Calculated properties

Crystal; Symmetry; Case; Theory; Remark; Result; experiment
HgIn2Se4; P-42m; -; PET-OMat-S (machine-learned potential); -; frequency of the lowest Γ-point optical mode (negative values denote imaginary frequencies) 36.95 cm^-1; -
ordered Cd0.75Zn0.25Se0.75Te0.25; Pm; (010) biaxial strain, ε∥ = -2.4%, ε⊥ = 0; hybrid DFT (HSE06); -; frequency of the lowest Γ-point optical mode (negative values denote imaginary frequencies) 32.75 cm^-1; -
ZrTlCsF6; P312; -; DFT (r2SCAN); -; "frequency of the lowest Γ-point optical mode (negative values denote imaginary frequencies) -34.88 cm^-1; direction-averaged optical dielectric constant 2.140; directionally averaged long-wavelength refractive index 1.463; linear birefringence (e-ray index minus o-ray index) -0.079"; -
PdV; Pmma; -; rev-vdW-DF2; -; frequency of the lowest Γ-point optical mode (negative values denote imaginary frequencies) 73.23 cm^-1; -
tetragonal perovskite BTO; -; under biaxial strain of -2.4% in the (110) plane; SOGGA; -; "frequency of the lowest Γ-point optical mode (negative values denote imaginary frequencies) -114.3 cm^-1; direction-averaged optical dielectric constant 6.723; directionally averaged long-wavelength refractive index 2.593"; "unstrained BaTiO3 (P4mm): electronic permittivity = 5.8 (from n squared); unstrained BaTiO3 (perovskite, P4mm): refractive index = 2.4"
rhombohedral perovskite potassium niobium oxide; -; -; DFT (PBEsol); -; frequency of the lowest Γ-point optical mode (negative values denote imaginary frequencies) 179.4 cm^-1; -
Y2Ge2O7 (yttrium pyrogermanate); C2/m; -; DFT (PBEsol); doubtful: two programs disagree under PBEsol; frequency of the lowest Γ-point optical mode (negative values denote imaginary frequencies) 17.38 cm^-1; -
Sr3AsBr3; Pm-3m; -; PET-OMAD-S+D3(BJ) (machine-learned potential); -; frequency of the lowest Γ-point optical mode (negative values denote imaginary frequencies) 25.59 cm^-1; -
magnesium aluminum oxide spinel; -; uniaxially strained by -1.2% along [111]; DFT (r2SCAN); -; "frequency of the lowest Γ-point optical mode (negative values denote imaginary frequencies) 263.8 cm^-1; direction-averaged optical dielectric constant 2.899; directionally averaged long-wavelength refractive index 1.702; linear birefringence (e-ray index minus o-ray index) -0.006"; "unstrained MgAl2O4 (Fd-3m): electronic permittivity = 3 (from n squared); unstrained MgAl2O4 (spinel, Fd-3m): refractive index = 1.72 (visible light)"
Ni2W; Immm; -; DFT (r2SCAN); -; frequency of the lowest Γ-point optical mode (negative values denote imaginary frequencies) 140.7 cm^-1; -
ordered AlTlTe0.5Se1.5; P3m1; -; MACE-MPA-0 (machine-learned potential); -; frequency of the lowest Γ-point optical mode (negative values denote imaginary frequencies) 25.27 cm^-1; -
SrMgPO4F; C2/c; -; SevenNet-0+D3(BJ) (machine-learned potential); -; frequency of the lowest Γ-point optical mode (negative values denote imaginary frequencies) 52.03 cm^-1; -
Cu4Sn; I4/m; -1.6% biaxial strain in the (001) plane; DFT (PBEsol); -; frequency of the lowest Γ-point optical mode (negative values denote imaginary frequencies) 112.8 cm^-1; -
AlAg2LaMg; I-4m2; fixed MgLaCu2Al cell; DFT (PBEsol); -; frequency of the lowest Γ-point optical mode (negative values denote imaginary frequencies) 91.42 cm^-1; -
ordered ZnS0.5Se0.25Te0.25; Pm; uniaxially strained by -0.8% along [100]; DFT (PBEsol); -; frequency of the lowest Γ-point optical mode (negative values denote imaginary frequencies) 45.14 cm^-1; -
ordered In0.4Ga0.6As0.6P0.4; R3m; -; PET-OMat-S (machine-learned potential); -; frequency of the lowest Γ-point optical mode (negative values denote imaginary frequencies) 37.89 cm^-1; -
TiMo2Si2C5; R3m; +2% biaxial strain in the (0001) plane; DFT (r2SCAN); -; frequency of the lowest Γ-point optical mode (negative values denote imaginary frequencies) 69.83 cm^-1; -
Cd3Pd2; P-3m1; -; HISS; -; frequency of the lowest Γ-point optical mode (negative values denote imaginary frequencies) 82.17 cm^-1; -
RhWTa2; Fm-3m; -; DFT-LDA; -; frequency of the lowest Γ-point optical mode (negative values denote imaginary frequencies) 149.1 cm^-1; -
Hf2ZrCaO7; C2; (001) biaxial strain, ε∥ = +2%, ε⊥ = 0; DFT (r2SCAN); -; frequency of the lowest Γ-point optical mode (negative values denote imaginary frequencies) 68.22 cm^-1; -
ordered CsLaS0.5Se1.5; P3m1; -; PET-MAD-S 1.6 (machine-learned potential); -; frequency of the lowest Γ-point optical mode (negative values denote imaginary frequencies) 32.43 cm^-1; -
2H-Si0.5Ge0.5; -; under 1 GPa pressure; PET-MAD-S 1.6 (machine-learned potential); -; frequency of the lowest Γ-point optical mode (negative values denote imaginary frequencies) 79.97 cm^-1; -
Ti3Mg2; R-3m; -; DFT (PBEsol); -; frequency of the lowest Γ-point optical mode (negative values denote imaginary frequencies) 155.3 cm^-1; -
MgBe4S2Se3; Imm2; -; DFT (PBEsol); -; "frequency of the lowest Γ-point optical mode (negative values denote imaginary frequencies) 58.84 cm^-1; direction-averaged optical dielectric constant 5.660; directionally averaged long-wavelength refractive index 2.379"; -